Computed values

Calculations on the (100) face of GaAlNAs [Pmn2_1] (3.5 Å thin film) with PBEsol yield an electron affinity of 3.71 eV.

With PBEsol, we obtain for the point defect Se(S)^{0} in La4IrSe2S [P2/m] (32-site supercell, all Δμ = 0 relative to the elemental phases) a formation energy of 0.46 eV.

With PBEsol+DMFT, we obtain for Fe2Pt3Cu [P4/mmm] a calculated band gap of 0.00 eV.

Calculations on the (11-20) face of BaPdSbO6 [P312] (5.3 Å thin film) with HSE06 (remark: doubtful: it includes the strain energy of another functional's geometry) yield a surface energy of 0.94 J/m2.